Computed values

Q: What does HISS+SOC give for a (0001) surface slab of calcium metal (Ca) (approx. thickness 13 Å, Cd instead of the outermost Ca)?
A: The electronic density of states near the Fermi level (within about 0.2 eV) is 0.704 states/eV per atom.

Task: estimate the HISS result for the (100) surface plane of MgBeSn2As4 [I-4] (slab thickness = 14.4 Å).
Answer: electron affinity χ 3.51 eV

Q: What does BEEF-vdW give for CdSn5Te2S4 [C2/m] (remark: doubtful: it includes the strain energy of another functional's geometry)?
A: The ΔEf is -0.38 eV atom⁻¹.

Q: What does DFT (LDA) give for YCu4Zn2 [I4/mmm]?
A: The electronic density of states near the Fermi level (within about 0.4 eV) is 0.413 states/eV per atom.

Q: What does DFT-PBEsol give for CoIrAl6 [Cm]?
A: The average volume per atom is 14.7 Å^3/atom.

Task: estimate the r2SCAN+D3(BJ)-ATM result for the (110) surface plane of Pt2Pd [I4/mmm] (slab thickness = 7.8 Å).
Answer: surface energy γ 2.20 J m⁻²

Q: What does DFT (LDA) give for Rb_Ba in Ba2BiTaO6 [C2/m] (substitution level 1/8) (remark: doubtful: it includes the strain energy of another functional's geometry)?
A: The substitutional energy is 3.41 eV.

Q: What does HISS give for the (010) surface plane of Ba2BiSbO6 [C2/m] (slab thickness = 6.0 Å)?
A: The VBM depth below vacuum is 6.66 eV.

Task: estimate the DFT-r2SCAN result for Hf10MoGe5 [Pm] (intermediate pair configuration) (remark: doubtful).
Answer: pair binding energy (negative = bound) 0.219 eV

Task: estimate the OFR2 result for Hf_Ti in TiWRu3Co3 [P-4m2] (substitution level 1/4).
Answer: electronic density of states near the Fermi level (within about 0.4 eV) 1.103 states/eV per atom

Task: estimate the optB88-vdW result for V_N⁰ (site 1 of 3) in BaFeN3 [P-1] (simulation box of 30 atoms) (remark: doubtful).
Answer: net spin magnetisation per cell 1.005 μ_B and highest spin magnetic moment among all atomic sites 1.192 μ_B

Q: What does r2SCAN+rVV10 give for Y3Sc3RhPb2 [P-62m] (remark: doubtful: it includes the strain energy of another functional's geometry)?
A: The ΔEf is -0.67 eV atom⁻¹.